Calculated properties

Nb2CN [R-3m] by SevenNet-0 (machine-learned potential) => energy relative to the ordered Imma structure -2.845 meV atom⁻¹
SnMgO2 [Pmm2], Pmm2 atomic arrangement with 75% mixed pairs by PBE+D3(BJ) => energy relative to the ordered Imma structure 11.90 meV atom⁻¹
MoTiN [P21/c] by r2SCAN (remark: doubtful: it includes the strain energy of another functional's geometry) => energy relative to the ordered Imma structure -2.200 meV atom⁻¹